r2SCAN+rVV10 run on CrSnO₂F (space group P4mm) finished: volume = 12 Å³ per atom
PBEsol run on Y5Ge3 (space group P63/mcm) finished: degree of current spin polarization (negative when minority-spin dominated) = 0.0 %
r2SCAN+rVV10 run on LiAlI₄ (lithium tetraiodoaluminate) (space group Pc) finished: net spin moment = 0.0 Bohr magnetons per atom
HSE06 run on PbBeGeO₄ (space group I4̄) finished: volume = 14 Å³ per atom
r2SCAN run on Cs2Te2O5 (space group Imm2) finished: E_f = -1.4 eV/atom
LDA run on ordered Ga₀.₅Al₀.₅Cl₂ (space group I4₁/a), compare: mixture finished: V_LDA = 23.83 Å³ per atom, formation energy in the local density approximation = -1.419 eV/atom
r2SCAN+rVV10 run on Rb2AgSbCl6 (space group I4/m) finished: E_f = -1.5 eV/atom
r2SCAN run on KZn(SO₄)F (space group P4/n) finished: highest Γ-point phonon frequency without LO–TO splitting = 1192 cm-1, frequency ω of the phonon with the highest infrared intensity = 1097 cm-1, ratio of strongest-line to total infrared intensity (I_max/I_tot) = 55 %, integrated intensity of the strongest infrared band = 2000 km/mol per formula unit, ΣI_IR/V (all modes) = 28.93 km/mol per Å³
r2SCAN run on SrCa2Mg6N6 (space group P-3m1) finished: net spin moment = 0.0 Bohr magnetons per atom
r2SCAN+rVV10 run on NaInTe₂ (space group R3̄m) finished: density = 5.49 g/cc, energy above the lowest-energy combination of other phases = 33 meV per atom, energy of cohesion = 2.89 eV/atom
r2SCAN run on ordered Sr₀.₅Ca₀.₅PdH₂ (space group P4/mmm) finished: electrical resistivity at 300 K = 11 uOhm cm
r2SCAN run on MgIr₄Al₃ (space group Im3̄m) finished: r2SCAN electron-phonon resistivity at 300 K in the lowest-resistivity direction = 1.62 uOhm cm, resistivity anisotropy ρ_max/ρ_min (r2SCAN) = 1, phonon-limited resistivity at 77 K from the Ziman formula (r2SCAN) = 0.22 uOhm cm, r2SCAN phonon-limited TCR at 300 K = 0.391 % per K, r2SCAN Drude scattering time τ at 300 K = 82.5 fs, Drude plasma frequency calculated with r2SCAN = 6.04 eV
a calculation of effective masses (r2SCAN on HSE06+D3's structure, without spin-orbit coupling) run on chalcopyrite copper gallium disulfide (space group I4̄2d) finished: depth of the highest opposite-spin valence state below the valence band maximum = 0.00 eV
r2SCAN run on PaPtP (space group P6₃/mmc) finished: E_f = -1.2 eV/atom
r2SCAN+rVV10 run on Y₂PdTe₂ (space group P3̄m1) finished: calculated energy band gap = 0.0 eV
r2SCAN+rVV10 run on Pd₅TlSe (space group P4/mmm) finished: density = 11.50 g/cc, energy above the lowest-energy combination of other phases = 121 meV per atom, energy of cohesion = 4.05 eV/atom, electronic density of states at the Fermi level N(EF) = 0.51 per eV per atom
Boltzmann equation in PET-MAD, on a structure that the potential relaxed and DFT didn't run on CuTaO₃ (space group R3̄c), temperature: 300 finished: mean lattice thermal conductivity κL at 300 K (BTE, machine learning potential) = 4.46 W/(m K), κph at 300 K along the most thermally conductive direction, from the BTE using a machine learning potential (MLP) = 4.87 W/(m K), lattice thermal conductivity along the least conductive direction at 300 K (BTE, machine-learned potential) = 4.25 W/(m K), κph anisotropy ratio (max/min, 300 K, MLFF + BTE) = 1.15, isotopically pure mean κL at 300 K (MLIP, BTE) = 4.46 W/(m K), average phonon linewidth as a percentage of frequency at 300 K from a BTE calculation with a machine learning potential (MLP) = 4.6 %
r2SCAN, from the optical spectrum run on Lu₂YS₄ (space group Cmmm) finished: intraband plasma frequency = 3.93 eV
r2SCAN+rVV10 run on PdPtAuH (space group I4mm) finished: E_f = 0.0 eV/atom
r2SCAN run on YbHfO₃ (space group Pnma) finished: bulk modulus K = 178 GPa
r2SCAN+rVV10 run on Ba₃CaOCl₆ (space group P6₃mc) finished: density = 3.71 g/cc, energy above the lowest-energy combination of other phases = 74 meV per atom, energy of cohesion = 4.78 eV/atom
r2SCAN run on CuPSe₃ (space group R3̄) (remark: the magnetic order is undecided) finished: net spin moment = 0.0 Bohr magnetons per atom
HSE06 run on Cs2Sn2O3 (space group R-3m) finished: calculated energy band gap = 1.6 eV
r2SCAN+rVV10 run on MgTi₂B₂O₂ (space group R3̄m) finished: spectral bandwidth of optical hyperbolicity = 0.67 eV, metric chroma (C*) = 9, lightness L* = 66, redness (a*) = 0.00, CIE 1976 colour parameter b* = -9, minimum principal-axis plasma energy ħω_p,min = 0.58 eV
r2SCAN run on TlVOF₄ (space group P4) finished: E_f = -2.7 eV/atom
PBEsol run on ScMo₂B₆ (space group C2/m) finished: density = 6.32 g/cc, electronic density of states at the Fermi level N(EF) = 0.36 per eV per atom
r2SCAN+D3 run on SbAsBr₆ (space group P31c) finished: net spin moment = 0.0 Bohr magnetons per atom
r2SCAN run on Ba2Mn2OSe2F2 (space group I4/mmm) finished: density = 5.54 g/cc, energy above the lowest-energy combination of other phases = -14 meV per atom, energy of cohesion = 4.82 eV/atom
r2SCAN run on NaAs₄O₆Cl (space group C2/m) finished: ε∞ = 3.57
r2SCAN run on YAu2Si2 (space group I4/mmm) finished: highest Γ-point phonon frequency without LO–TO splitting = 481 cm-1, lowest optic-mode frequency ω_opt,min = 48 cm-1, frequency of Y vibrating in phase with its periodic images = 108 cm-1
a calculation of masses (PBEsol's bands fitted to HSE06's, without spin-orbit coupling) run on Si₃P₂ (space group Imma), carriers: both finished: HSE06 minimum direct CB1–CB2 splitting near the CBM = 0.40 eV
r2SCAN+rVV10 run on FeIn₂GaTe₄ (space group C2) finished: effective hole mass mh* along the direction of largest mass = 0.64 m_e, energy separation between the highest and second-highest valence bands at the VBM k-point = 0.57 eV, minimum energy separation to the next conduction band for states near the CBM = 0.02 eV, minimum splitting between the top two valence bands near the VBM = 0.37 eV